First-principles data

The band of the O-H stretch of weakly hydrogen-bonded OH bonded to Si (the lower in wavenumber of 2 such; one mode per cell) at the reacting site before the step O-SiMe3* + SiCl4 → O-SiCl3* + SiMe3Cl (earlier: SiMe3(NMe2) binds at O-H and loses NMe2 as HNMe2) on OH-terminated α-cristobalite SiO<sub>2</sub>(101) with 4.9 single Si-OH groups per nm² (lateral cell size 1.6 nm²) was studied in rev-vdW-DF2 (remark: such values missed their lab check in r2SCAN+rVV10), where its harmonic wavenumber equals 3542 cm-1.